Simulation summary

1. PbSnO₃ with the perovskite structure, space group R3c, zero stress, pseudocubic axes with a ≤ b ≤ c: LDA (remark: the same calculation in r2SCAN+rVV10 missed its lab check; the cell is polar, so this may be a frozen ferroelectric's response) Δε_soft/ε_ion along b 0.26, relative weight of the soft mode in the phonon part of the permittivity (E ∥ c) 0.26